Computed values

Formula  Symmetry  Case  Functional  Remark  Defect formation energy [eV]
Pb2HgS2I2  #12  neutral Pb vacancy (V(Pb)), 35-atom cell, from the pure elements  PET-OMat-S (machine-learned potential)  doubtful: it includes the strain energy of another functional's geometry  2.64
SrIr4Zn8  C2/m  neutral Ir-on-Zn antisite (next to 4 Ir and 6 Zn), 26-atom cell, from the pure elements  r²SCAN  -  0.65
Y4N2STe2  C2/m  neutral Te vacancy, 27-atom cell, from the pure elements  SevenNet-l3i5 (machine-learned potential)  -  2.43
Mg3Cd3Zn2O8  C2/m  neutral O vacancy (site 3 of 4), 32-atom cell, from the pure elements  SevenNet-0 (machine-learned potential)  -  3.81
La2NiCuSi4  #38  neutral Si antisite on the Ni site (Si(Ni)), 32-atom cell, from the pure elements  LDA  doubtful: it includes the strain energy of another functional's geometry  1.24
In2GaAsSb2  #115  neutral In antisite on the Ga site (In(Ga)), 24-atom cell, from the pure elements  r²SCAN  -  0.03
Ag14GaGe  #38  neutral Ag vacancy (V(Ag)) (site 3 of 7), 32-atom cell, from the pure elements  PBEsol  -  0.87
ZnO  #156  neutral O self-interstitial (O(i)), 30-atom cell, O-rich  r²SCAN+D3(BJ)  -  1.89